4H-carborundum, Y_C, 4H phase, k site of the C sublattice, net charge +3, off-center relaxation of Y to a vacancy–interstitial-type geometry
functional: PBEsol (partly with r2SCAN force constants) + T-matrix
remark: not checked against measurements; the defect's scattering is probably a little low; a charged defect's resonance can depend on the cell's size; from a small supercell, whose images affect the defect strongly; sensitive to a small gap between the defect's levels
lowest resonant phonon-scattering frequency (sharp or broad, from the scattering phase shifts): 3.4 THz

cubic diamond (carbon), Cd_C, defect charge +1, spin magnetic moment 3 μ_B
functional: HSE06 (partly with r2SCAN force constants) + T-matrix
remark: not checked against measurements; leaves out scattering by the defect's spin or reorientation; from a small supercell, whose images affect the defect strongly
lowest resonant phonon-scattering frequency (sharp or broad, from the scattering phase shifts): 5.2 THz

MgO (Fm-3m), interstitial Fe, charge +1, 3 unpaired electrons
functional: HSE06 (partly with r2SCAN force constants) + T-matrix
remark: not checked against measurements; the defect's scattering is probably a little low; a charged defect's resonance can depend on the cell's size; leaves out scattering by the defect's spin or reorientation; rough, as an atom is too loosely held to be harmonic
lowest resonant phonon-scattering frequency (sharp or broad, from the scattering phase shifts): 0.52 THz

monoclinic HfO2 (P21/c), Ca on Hf's site, charge -2
functional: PBEsol (partly with r2SCAN force constants) + T-matrix
remark: not checked against measurements; the defect's scattering is probably a little low; a charged defect's resonance can depend on the cell's size; the host's anharmonic force constants fit less well than usual
lowest resonant phonon-scattering frequency (sharp or broad, from the scattering phase shifts): 4.5 THz